Computed values

HSE06 gives LaYO3 (C2/m) (remark: doubtful: the cell and its end members may not have kept one structure) a ΔE_mix vs. P-3m1 La₂O₃ and P-3m1 Y₂O₃ of 27.06 meV atom⁻¹.